First-principles data

TaBa2N3 (Cmcm) / r²SCAN / elastic constant C11 124 GPa / elastic constant C12 69.1 GPa / elastic constant C13 51.1 GPa / elastic constant C22 117 GPa / elastic constant C23 40.0 GPa / elastic constant C33 143 GPa
VRb3Cs3Br8 (R-3m) / r2SCAN+U+rVV10 / E_hull 72 meV per atom / theoretical density 3.43 g cm⁻³
KCeCu2P2 (P-3m1) / r²SCAN / density of states at the Fermi level 0.29 per eV per atom
BiIn7Rb2 (P-4m2) / r²SCAN / density of states at the Fermi level 0.40 per eV per atom
Pb3SbCl3 (P21/m) / r2SCAN+rVV10 / VBM-referenced center of mass of the occupied Sb 5p partial DOS -2.01 eV / chlorine 3p occupation number per atom 5.5 / VBM-referenced center of mass of the occupied Cl 3p partial DOS -3.85 eV
Mo2AmO7F (P2/c) / r²SCAN / oxygen 2p occupation number per atom 4.7 / VBM-referenced center of mass of the occupied O 2p partial DOS -4.11 eV / fluorine 2p occupation number per atom 5.4 / VBM-referenced center of mass of the occupied F 2p partial DOS -5.53 eV
PuNpCs2Se4 (P2/m) / r2SCAN+rVV10 / electron m* (∥ b) 3.4 m_0 / me* at 3° from the (100) plane normal 42 m_0
C22H24N2O6 (P-1) / r2SCAN+rVV10 / nitrogen 2p occupation number per atom 3.4 / VBM-referenced center of mass of the occupied N 2p partial DOS -5.91 eV
Al2AmSe4 (Cccm) / r2SCAN+rVV10 / E_VBM − E_VBM(opposite spin) 2.21 eV / spin splitting between the conduction band edges 0.44 eV
ZnHf2Sb3 (P-4m2) / r²SCAN / formation energy per atom -0.45 eV per atom
C8H13Br2NO4 (P21) / r2SCAN+rVV10 / VB1–VB2 splitting 0.00 eV
AlTiRu2 (P4/mmm) / r²SCAN / formation energy per atom -0.83 eV per atom
Ga2FeTi2 (I41/amd) / r²SCAN / ⟨V_Bader⟩(Ti) 11.1 Å3 / ⟨V_Bader⟩(Fe) 16.0 Å3 / ⟨V_Bader⟩(Ga) 18.9 Å3
CuHfB (Cmcm) / r²SCAN / interband part of Im ε(ω) at a photon energy of 3 eV 18 / interband part of Im ε(ω) at a photon energy of 5 eV 9.1
InPt4Pd3 (C2/m) / r²SCAN / product of resistivity and electron mean free path along the least favourable axis 11.1 ×10⁻¹⁶ Ω m²
HfY3K3Se8 (R-3m) / r2SCAN+rVV10 / electric field gradient (EFG) Vzz at hafnium nuclei 0.31 ×10²¹ V/m² / electric field gradient asymmetry η at the hafnium nucleus 0.00 / magnitude of e²qQ/h at the Hf site 25.5 MHz / highest nuclear quadrupole resonance frequency of hafnium 5.46 MHz